Computed values

According to r2SCAN, Ag2C2N2TeSe (space group P3m1) has a theoretical density of 3.574 g cm⁻³, a mean distance to the closest neighbouring atom of 1.624 Å, an a of 4.621 Å, a c lattice constant of 23.84 Å and a d_avg (Ag site to first-shell neighbours) of 2.239 Å.
According to PBEsol+DMFT, Ti2CrCoPt2Al2 (space group Pmmm) (uniaxially strained by +1.5% along [100]) has a largest screened d-shell local moment in the paramagnetic phase of 0.491 Bohr magnetons, an instantaneous d-shell moment (maximum over sites) of 1.858 Bohr magnetons and a QP mass enhancement of 1.512.